First-principles data

| crystal | symmetry | theory | result |
|---|---|---|---|
| Br5RhY4 | C2/m | r²SCAN+rVV10 | principal component of the electric field gradient at the rhodium site -9.40 ×10²¹ V/m²; EFG asymmetry parameter η at the Rh site 0.78 |
| Fr3O8Os2 | R-3m | r2SCAN | principal component of the electric field gradient at the osmium site 10.5 ×10²¹ V/m²; EFG asymmetry parameter η at the Os site 0.07; size of the Os NMR quadrupolar coupling CQ 218 MHz; highest Os NQR frequency 109 MHz |